Computed values

compound & space group & case & functional & lowest zone-center optical phonon frequency (negative if imaginary) [cm⁻¹] \\
\hline
ZrTe2 & P-3m1 & -2% biaxial strain in the (0001) plane & LDA & 103.6 \\
tetragonal NiAg3 & P4/mmm & under uniaxial strain of -1.5% in the [110] direction & PBEsol & 89.73 \\